First-principles data

- gas-phase dissociation Si(NHtBu)⁺ → Si + NHtBu⁺ (rearranged): ωB97M-V//ωB97X-D3(BJ) (remark: not checked against measurements) E<sub>diss</sub> at 0 K 3.07 eV
- Ag on B's site in free-standing monolayer h-BN: rev-vdW-DF2 most stable charge state for E<sub>F</sub> at midgap 0.00 e
- CH<sub>3</sub>NCH(ads) → CH<sub>3</sub>N(ads) + CH(ads) on CoSi<sub>2</sub>(111) (Si termination, Si precoverage 13.5 nm⁻²), 1.12 nm² cell: harmonic transition-state theory on r²SCAN+rVV10//rev-vdW-DF2 (remark: the same calculation in rev-vdW-DF2 missed its lab check on clean surfaces' barriers; the surface itself rearranges) log10(k<sub>f</sub>/s⁻¹) at 200 °C -0.1, log10(k<sub>f</sub>/s⁻¹) at 300 °C 2.2, log10(k<sub>f</sub>/s⁻¹) at 400 °C 3.8, log10 of the reverse reaction rate per site in s⁻¹ at unit coverages and 300 °C -7.5
- O_i in amorphous InGaZnO<sub>4</sub> with a low mass density of 5.24 g/cm³, at a site where it rests at charge 0 as a peroxide ion, with O bonded to Ga at 1.86 Å, In at 2.18 Å, and O bonded to Zn at 2.02 Å, In at 2.18 Å: HSE06 hybrid DFT (remark: a learned potential made the glass; not checked against measurements, and a related check on crystals missed; a single hole may be bound too weakly; one site in one model) (−1/0) level's depth below the conduction band minimum 0.50 eV, (−2/−1) level's depth below the conduction band minimum 1.27 eV, acceptor ionization energy (−1/0) 1.97 eV, (−2/−1) level relative to the valence band maximum 1.20 eV
- shorted MIM structure with TiC(001) plates and a (001)-oriented P4mm KNbO<sub>3</sub> insulator, 16 cation planes thick, ending in NbO2 below and KO above, rock-salt TiC strained to fit the film, abrupt single-domain model, at the bottom electrode: r²SCAN+rVV10 (remark: this method missed its lab check; the electrode is strained by up to 8.1%; sensitive to the k-mesh; carriers spilled into the film in r2SCAN+rVV10, so barriers and fields reflect a pinned band edge, not the interface; includes any change in the interface's bonding) ferroelectric modulation of the electron barrier height (polarisation away from minus towards the electrode) 0.58 eV, Φ<sub>n</sub>(P away from electrode) − Φ<sub>n</sub>(P toward electrode), scaled to a thick film 1.05 eV, effective screening length of the metal–ferroelectric interface 0.123 angstrom
- tetragonal lead titanate, In substituting for Pb (In<sub>Pb</sub>), with the pure elements as reservoirs: rev-vdW-DF2 with HSE06 band edges (remark: not checked against measurements) ΔH<sub>f</sub> (E<sub>F</sub> = E<sub>VBM</sub> + E<sub>g</sub>/2) 0.69 eV, stable charge state q at midgap E<sub>F</sub> 1 e
- wurtzite ZnO with 25% Be on the cation sublattice, (0001) film at -1% biaxial strain, one quasi-random Zn36Be12O48 cell: DFT (PBEsol) (remark: the same calculation in r2SCAN+rVV10 missed its lab check) high-frequency dielectric constant perpendicular to the c axis 4.29, electronic dielectric constant along [0001] 4.43
- aqueous oxidation of the Ge-Ge bond of GeH2(GeH3)-GeH3 (a cluster model of germanium) by H2O2 with F⁻, 3 further explicit waters, etchant at 1 mol/L, its parts already together, one-step oxidation: ωB97M-V/C-PCM//B3LYP-D4 (remark: this method missed its lab check) Gibbs free energy of association of the separated reactants into the reactant complex at 25 °C 38.3 kJ mol⁻¹, free energy of the product complex with respect to the isolated reactants at 25 °C -298.4 kJ mol⁻¹
- O vacancy near the interface of amorphous HfO<sub>2</sub> on single-layer WS<sub>2</sub>, 1.1 Å into the amorphous HfO2 from interface 1, total charge +2, reaction: H in the O vacancy + H on a nearby anion → the vacancy + H2: r²SCAN+rVV10 (remark: one path at one site in one model; may include a change elsewhere in the stack; not checked against measurements) barrier height for the reverse reaction 1.13 eV
- reaction [Zn(H<sub>2</sub>O)<sub>6</sub>]²⁺ + HO<sub>2</sub>⁻ ⇌ [Zn(HO<sub>2</sub>)(H<sub>2</sub>O)<sub>5</sub>]⁺ + H<sub>2</sub>O in aqueous solution, ligand, in any protonation state: peroxide: DLPNO-CCSD(T)/CBS//B3LYP-D4 plus ωB97M-V/SMD solvation with no outer waters (remark: the same calculation in ωB97M-V/SMD missed its lab check; the method's mean absolute error on like measurements is 9.5 log units) log₁₀ K<sub>bind</sub> (25 °C) 10.6
- α-cristobalite SiO2(101) with 4.9 single silanols per nm², band of the O-H stretch of weakly hydrogen-bonded OH bonded to Si (2 modes per cell) at the reacting site before the step O-H* + HfBr4 → O-HfBr3* + HBr, 1.6 nm² cell: r²SCAN+rVV10 d<sub>avg</sub> of the bonds involved in the stretching mode 0.968 angstrom, Cartesian IFC between the bonded atoms in the bond direction 47.1 eV/Å², hydrogen-bonding distance r(H···O) 2.30 angstrom
- reaction Cu(CH3N(CH3)CH2CH(CH2)O)(dmap)* → Cu(dmap)* + CH3N(CH3)CH2CH(CH2)O* on Al-terminated θ-CuAl2(001), dmap: 1-dimethylamino-2-propoxide: rev-vdW-DF2 (remark: the barrier may be too low, as DFT didn't follow the whole path) Cu-O bond length in the transition state (breaking bond) 2.55 angstrom, imaginary frequency of the transition state (magnitude, rigid slab) 25 cm^-1, net adsorbate charge at the transition state from Bader analysis -2.77 e, E<sub>ZPE</sub>(TS) − E<sub>ZPE</sub>(IS) -0.02 eV
- zinc-blende silicon carbide, Mo substituting for C (Mo<sub>C</sub>), charge +2, Mo relaxed off the site, no free-carrier scattering, 1e20 defects/cm³: PBEsol (partly with r²SCAN force constants) + T-matrix and Boltzmann transport (remark: the same calculation in r2SCAN missed its lab check on dopants that give free carriers; from a small supercell, whose images affect the defect strongly) mean rate of pure mass-difference scattering of phonons by defects at 2 THz 0.85 ns⁻¹, mean rate of pure mass-difference scattering of phonons by defects at 3 THz 6.6 ns⁻¹, mean rate of pure mass-difference scattering of phonons by defects at 4 THz 43 ns⁻¹, mean rate of pure mass-difference scattering of phonons by defects at 6 THz 290 ns⁻¹, mean rate of pure mass-difference scattering of phonons by defects at 8 THz 82 ns⁻¹, mean rate of pure mass-difference scattering of phonons by defects at 12 THz 79 ns⁻¹
- hexagonal cadmium sulfide, Sb substituting for S (Sb<sub>S</sub>): HSE06 hybrid DFT nearest-neighbour Sb–S distance, charge state +3 2.48 angstrom, off-center displacement of Sb (charge state +3) 2.01 angstrom, nearest-neighbour Sb–Cd distance, charge state +1 2.78 angstrom, off-center displacement of Sb (charge state +1) 0.06 angstrom, nearest-neighbour Sb–Cd distance, charge state 0 2.71 angstrom, off-center displacement of Sb (charge state 0) 0.06 angstrom
- gas-phase DEA pathway of C<sub>2</sub>F<sub>5</sub>CN with CF<sub>2</sub>CN⁻ as the ionic fragment and CF<sub>3</sub> as the neutral fragment, parent molecule: pentafluoropropionitrile: PBE0-D3(BJ)//ωB97X-D3(BJ) (remark: not checked against measurements) 0 K thermochemical threshold energy 1.66 eV
- SiH(CH<sub>3</sub>)<sub>3</sub>* dissociation into SiH(CH<sub>3</sub>)<sub>2</sub>* and CH<sub>3</sub>* on Si-precovered Ru(0001) (11.8 Si/nm²), 1.02 nm² cell: harmonic transition-state theory on optB88-vdW//rev-vdW-DF2 (remark: the same calculation in rev-vdW-DF2 missed its lab check on clean surfaces' barriers; the surface itself rearranges; the layer rearranges into a lower form than its reference; the barrier may be too high, as the path starts above the reactants' lowest state; counts from the reactant's rearranged layer; the top may be too high, as its layer is in a higher form than the reactant's; may be too fast, as any rise to the separated fragments isn't counted) log10(k<sub>f</sub>/s⁻¹) at 200 °C -4.4, log10(k<sub>f</sub>/s⁻¹) at 300 °C -1.7, log10(k<sub>f</sub>/s⁻¹) at 400 °C 0.3
- ScAl7N8 [Cm], Cr on Al's site, an ordered alloy, on the 2a site with 4 N neighbours at a mean 1.91 Å: DD-RSH-CAM (remark: this method missed its lab check) lowest stable charge state -2 e
- adsorbed CH<sub>3</sub>O on Mo(111): RPBE//rev-vdW-DF2 (remark: the same calculation in rev-vdW-DF2 missed its lab check) formation energy E<sub>f</sub> with respect to gaseous CH<sub>4</sub>, H<sub>2</sub>O and H<sub>2</sub> 0.44 eV
- Al(N(CH3)2)3Br adsorbed on Al-terminated Al3Ti(110): rev-vdW-DF2 (remark: this method missed its lab check) E<sub>form</sub> (ref. Al(s), HBr(g), CH<sub>4</sub>(g), NH<sub>3</sub>(g), H<sub>2</sub>(g)) 1.04 eV
- one Li atom on free-standing pristine graphene: HSE06+rVV10 on r²SCAN+rVV10 geometries (remark: the same calculation in r2SCAN+rVV10 missed its lab check) adsorption energy at the most stable site, relative to the isolated atom (positive = bound) 1.32 eV, energy at the top of the pass-through barrier, relative to the atom far from the sheet 6.22 eV
- layered hexagonal (held flat) ZnO with Be on 50% of the cation sites, stress-free, one quasi-random Zn24Be24O48 cell: HSE06 on r²SCAN+rVV10 geometries (remark: this method missed its lab check) calculated VBM–CBM gap (counting any defect levels) 4.31 eV
- interstitial O in non-crystalline In-Ga oxide of metal ratio In:Ga = 3:1, at a site where it rests at charge 0 as a peroxide ion, with O bonded to In at 2.13 Å, In at 2.32 Å, In at 2.38 Å, and O bonded to In at 2.14 Å, In at 2.15 Å, Fermi level at the conduction band minimum, against ½O2: r2SCAN meta-GGA (remark: a learned potential made the glass; not checked against measurements, and a related check on crystals missed; a single hole may be bound too weakly; one site in one model; includes a lasting rearrangement of the glass) E<sub>f</sub> (q = -1) 0.39 eV
- amorphous In-Ga-Zn oxide (In:Ga:Zn = 1:1:4), Ga atom (bonded to 4 O; 3.32 Å from the defect) at interstitial H (charge -1; as H on metal; nearest metals Zn at 1.7 Å, In at 1.8 Å, Zn at 2.6 Å, Ga at 3.2 Å and Zn at 3.2 Å): r2SCAN meta-GGA (remark: such values missed their lab check; a learned potential made the glass; usually not the lowest form at this charge; the sign means little, as η is near 1) nuclear quadrupole coupling constant C_Q of ⁷¹Ga -13.7 MHz, quadrupolar asymmetry parameter η<sub>Q</sub> 0.97
- amorphous phase of In-Ga-Zn-O with 4:2:3 cation stoichiometry, O atom (bonded to 1 In, 1 Ga and 1 Zn at 1.79 to 2.03 Å), defect-free, quenched sample 6: r²SCAN with semicore states (remark: such values missed their lab check; a learned potential made the glass) oxygen-17 quadrupolar coupling C_Q 5.85 MHz
- non-crystalline In-Ga oxide of metal composition In:Ga = 1:2, O atom (bonded to 1 In and 2 Ga; 3.82 Å from the defect) at interstitial H (charge +1; as a hydroxyl; nearest metals Ga at 2.4 Å, Ga at 2.4 Å, Ga at 2.7 Å, Ga at 2.8 Å and Ga at 3.0 Å): LAK on r²SCAN geometries (remark: such values missed their lab check; a learned potential made the glass; includes a lasting rearrangement of the glass; the sign means little, as η is near 1) oxygen-17 quadrupolar coupling C_Q -4.40 MHz
- oxygen interstitial (O_i) in a-In-Ga-Zn-O with In:Ga:Zn = 2:3:1, at a site where it rests at charge 0 as a peroxide ion, with O bonded to In at 2.13 Å, In at 2.19 Å, and O bonded to Ga at 2.00 Å, Zn at 2.01 Å: HSE06 (relaxed in HSE06) (remark: a learned potential made the glass; not checked against measurements, and a related check on crystals missed; one site in one model) (−1/0) level's depth below the conduction band minimum 0.11 eV, (−2/−1) level's depth below the conduction band minimum 1.61 eV, (−2/0) level relative to the valence band maximum 1.88 eV, acceptor ionization energy (−1/0) 2.63 eV, (−2/−1) level relative to the valence band maximum 1.13 eV
- α-arsenic triselenide, C substituting for Se (C<sub>Se</sub>), on the 4e site with 2 As neighbours at a mean 2.41 Å, with the pure elements as reservoirs: HSE06 hybrid DFT (remark: a lower state may be missing; not checked against measurements) ΔH<sub>f</sub> (E<sub>F</sub> = E<sub>VBM</sub> + E<sub>g</sub>/2) 2.93 eV, stable charge state q at midgap E<sub>F</sub> 0.00 e, formation energy in the 0 charge state with the Fermi level at the valence band maximum 2.93 eV, formation energy in the -2 charge state with the Fermi level at the valence band maximum 6.30 eV
- layered hexagonal Al<sub>0.67</sub>Sc<sub>0.33</sub>N co-doped with 8.33 cat% Mg and 8.33 cat% Hf, held flat, stress-free, one quasi-random Al24Sc16Hf4Mg4N48 cell: DFT-LDA (remark: the same calculation in HSE06 missed its lab check) calculated VBM–CBM gap (counting any defect levels) 1.05 eV
- β-phase Si<sub>3</sub>N<sub>4</sub>(0001) with surface group densities of 6.0 nm⁻² (NH<sub>2</sub>) and 6.0 nm⁻² (NH), reaction N-H* + Si2Cl6 → N-SiCl3* + SiHCl3 (first ligand exchange; SiCl3 = trichlorosilyl), 1.50 nm² cell: r²SCAN+rVV10 (remark: not checked against measurements) energy of the separated products relative to the separated reactants -1.21 eV, ΔE<sub>rxn</sub> from the separated reactants to the adsorbed products, prior to desorption -1.72 eV, energy of desorption of the gaseous product 0.51 eV
- diamond cubic silicon, substitutional Cr impurity (Cr<sub>Si</sub>), in its lowest form at each charge: r2SCAN meta-GGA relaxation volume in charge state -1 with the Fermi level at the valence band maximum 3.2 Å^3, relaxation volume at charge -1, Fermi level at the bottom of the conduction band 6.0 Å^3, minimum dE_f/dε over defect orientations for biaxial tensile strain in the (001) plane, q = -1, E<sub>F</sub> at the VBM -66 meV/%, biaxial strain coefficient of the defect formation energy ((001) plane, tensile positive), highest value over all orientations, charge state -1, Fermi energy at the valence-band edge -3 meV/%, strain derivative of the defect formation energy for uniaxial stress along [110] (tensile strain positive), charge state -1, E<sub>F</sub> at the VBM, minimum over defect orientations -78 meV/%, upper limit over orientations of the formation energy vs. tensile strain slope, uniaxial stress along [110], charge -1, Fermi energy at the valence band edge 16 meV/%
- aqueous half-reaction [RuF(H2O)5]²⁺ + e⁻ ⇌ [RuF(H2O)5]⁺: ωB97M-V/SMD//B3LYP-D4 with no outer waters and a literature proton hydration energy (remark: this method missed its lab check; the method's mean absolute error on like measurements is 0.49 V) E⁰ vs. standard hydrogen electrode 0.51 V
- cubic aluminum phosphide, O substituting for P (O<sub>P</sub>), charge +1, O relaxed off the site, no free-carrier scattering, 1e20 defects/cm³: PBEsol (partly with r²SCAN force constants) + T-matrix and Boltzmann transport (remark: the same calculation in r2SCAN missed its lab check on dopants that give free carriers) mean rate of pure mass-difference scattering of phonons by defects at 1 THz 0.013 ns⁻¹, mean rate of pure mass-difference scattering of phonons by defects at 1.5 THz 0.068 ns⁻¹, mean rate of pure mass-difference scattering of phonons by defects at 2 THz 0.24 ns⁻¹, mean rate of pure mass-difference scattering of phonons by defects at 3 THz 2.1 ns⁻¹, mean rate of pure mass-difference scattering of phonons by defects at 4 THz 9.3 ns⁻¹, mean rate of pure mass-difference scattering of phonons by defects at 6 THz 20 ns⁻¹